DFT results

DFT (LDA) run on AgAuGaSc(110) surface [F-43m, cubic], 6.9 Å thick film (remark: doubtful: the cells may differ in a second way, such as a distortion that only some of them made, so their differences needn't come from the stated change) finished: work function = 4.39 eV